Simulation summary

Crystal	Symmetry	System	Functional	Remark	Result
AsK2Pb2Sb(11-20) slab	P3m1	6.6 Å thick film	HISS	doubtful: it includes the strain energy of another functional's geometry	surface energy per unit area 0.35 J/m^2
SnGeSe2	P3m1	neutral Se vacancy (site 3 of 6), 36-atom cell, from the pure elements	AM05	doubtful: it includes the strain energy of another functional's geometry	formation energy 2.19 eV
Mg2Ga	P-62c	Sn substituting for Mg (13-fold site), 2.78% Sn	DFT-HSE06	-	DOS near E_F (about ±0.4 eV) 0.291 states/eV per atom
Pb8S3Se4Te	P4/mmm	Br_Se (site 2 of 2), sublattice concentration 1/8	DFT-HSE06	doubtful: it includes the strain energy of another functional's geometry	substitutional energy 0.44 eV
CIn2OY6	Fm-3m	N_O, sublattice concentration 1/4	MACE-MPA-0 (machine-learned potential)	-	substitutional energy 2.57 eV
Bi2SSb2Te5	P2/m	isolated sheet, layer count 1	DFT (LDA)	-	m_e* 0.10 mₑ
Be2HgSe4Zn(0 1 0) slab	Cm	3.9 Å thick film	PBEsol+D3(BJ)	-	electron affinity 3.33 eV
ReTe2	-	isolated sheet	TASK	-	ionisation energy 4.55 eV
Ba2FeO6Ta	Fm-3m	V_Ta×, periodic cell with 40 atoms	r2SCAN+rVV10	not the ground state	net magnetic moment of the simulation cell (spin only) 15 Bohr magnetons; largest on-site spin moment 3.795 Bohr magnetons
V2Si2O7	C2/m	B substituting for Si, 1 in 6	DFT-r2SCAN	-	substitutional energy 1.80 eV
4H-AgI	P63mc	sheet, 3 layers	r2SCAN+D3(BJ)	-	ionisation energy 5.94 eV
CoGe4La2Pt(0 1 0) slab	Amm2	6.4 Å thick film	DFT-r2SCAN	-	surface energy per unit area 1.36 J/m^2
Ag2Cs2HfSe4	C222	Nb_Hf, sublattice concentration 1/4	N12-SX	-	computed width of the largest electronic gap close to E_F 1.503 eV; computed HOMO-LUMO energy gap ΔE_HL 1.067 eV; net magnetic moment of the simulation cell (spin only) 1 Bohr magnetons; largest on-site spin moment 0.689 Bohr magnetons
TaCo6Si6	P6/mmm	-	BEEF-vdW	-	computed band gap 0.00 eV
CaO4W	C2/c	Ta_W, sublattice concentration 1/4	TASK	-	net magnetic moment of the simulation cell (spin only) 1 Bohr magnetons; largest on-site spin moment 0.155 Bohr magnetons
BCo2Ni(1 0 0) slab	I-4	8.4 Å thick film	DFT-r2SCAN	-	magnetic moment 0.91 μB/atom